Simulation summary

In1 Sc2 Sn3 (I4_1/amd) by r2SCAN => elastic shear modulus 42 GPa, modulus of elasticity in tension 105 GPa
Co4 Fe1 (I4/m) by r2SCAN => elastic shear modulus 109 GPa, modulus of elasticity in tension 278 GPa
Cd2Sn3O8 (P4332) by r2SCAN => elastic shear modulus 31 GPa, modulus of elasticity in tension 85 GPa
Al1 Cu2 Ga1 S4 (I-4) by r2SCAN => elastic shear modulus 39 GPa, modulus of elasticity in tension 101 GPa
Hf2 N3 Sc1 (P-3m1) by r2SCAN => elastic shear modulus 183 GPa, modulus of elasticity in tension 444 GPa
MnNi3Ge2 (P21/m) by r2SCAN => elastic shear modulus 37 GPa, modulus of elasticity in tension 103 GPa
La5 O13 Si3 (P6_3/m) by r2SCAN => elastic shear modulus 48 GPa, modulus of elasticity in tension 128 GPa
In1 Pd2 Te1 (P2_1/c) by r2SCAN => elastic shear modulus 26 GPa, modulus of elasticity in tension 71 GPa
Be1 Ge2 N4 Zn1 (I-4) by r2SCAN+rVV10 => elastic shear modulus 124 GPa, modulus of elasticity in tension 309 GPa
Al1 Ba2 Nd1 O5 (P2_1) by r2SCAN+rVV10 => elastic shear modulus 43 GPa, modulus of elasticity in tension 107 GPa
LiAgHgI4 (I-4) by r2SCAN+rVV10 => elastic shear modulus 6 GPa, modulus of elasticity in tension 15 GPa
Al3 La1 Pt1 (I4mm) by r2SCAN => elastic shear modulus 49 GPa, modulus of elasticity in tension 126 GPa
Cl9 Nb3 Tl2 (C2/m) by r2SCAN+rVV10 => elastic shear modulus 7 GPa, modulus of elasticity in tension 19 GPa
As1 Cu1 O4 Pb1 (P-1) by r2SCAN+U+rVV10 => elastic shear modulus 21 GPa, modulus of elasticity in tension 54 GPa
O1 Zn1 Zr3 (Cmcm) by r2SCAN => elastic shear modulus 82 GPa, modulus of elasticity in tension 206 GPa
Cu2 Fe1 Ge1 S4 (I-42m) by r2SCAN => elastic shear modulus 34 GPa, modulus of elasticity in tension 90 GPa
Mg2HgSe3 (Cmc21) by r2SCAN => elastic shear modulus 16 GPa, modulus of elasticity in tension 43 GPa
ordered Hg0.75Zn0.25Se (I-42m) by r2SCAN+rVV10 => elastic shear modulus 16 GPa, modulus of elasticity in tension 43 GPa
C5 Ti8 (R-3m) by r2SCAN => elastic shear modulus 123 GPa, modulus of elasticity in tension 300 GPa
sulvanite Cu3NbTe4 (P-43m) by r2SCAN => elastic shear modulus 23 GPa, modulus of elasticity in tension 57 GPa
Ni6 Sb1 Zn1 (Fm-3m) by r2SCAN => elastic shear modulus 85 GPa, modulus of elasticity in tension 222 GPa
In1 S1 Sc2 (P6_3/mmc) by r2SCAN => elastic shear modulus 50 GPa, modulus of elasticity in tension 125 GPa
Bi6 Co1 O12 (P-1) by r2SCAN => elastic shear modulus 34 GPa, modulus of elasticity in tension 88 GPa
Ga3 Os1 (P4_2/mnm) by r2SCAN+rVV10 => elastic shear modulus 80 GPa, modulus of elasticity in tension 201 GPa
N3 Ti4 Zn1 (P6_3/mmc) by r2SCAN => elastic shear modulus 125 GPa, modulus of elasticity in tension 310 GPa
Ir1 Pt1 (R-3m) by r2SCAN+D4 => elastic shear modulus 126 GPa, modulus of elasticity in tension 336 GPa
Ca1 Cu3 Ni2 (Cmmm) by r2SCAN => elastic shear modulus 58 GPa, modulus of elasticity in tension 151 GPa
Al1 Na1 P2 S6 (Fdd2) by r2SCAN+rVV10 => elastic shear modulus 14 GPa, modulus of elasticity in tension 36 GPa
Pd2Au3In3 (P-62m) by r2SCAN+rVV10 => elastic shear modulus 40 GPa, modulus of elasticity in tension 108 GPa
C1 N4 Si2 (Pba2) by r2SCAN+rVV10 => elastic shear modulus 39 GPa, modulus of elasticity in tension 97 GPa
Cu1 Gd3 O6 (P-1) by PBEsol => elastic shear modulus 56 GPa, modulus of elasticity in tension 148 GPa
Ag3 Pd6 Te1 (P2/m) by r2SCAN => elastic shear modulus 34 GPa, modulus of elasticity in tension 95 GPa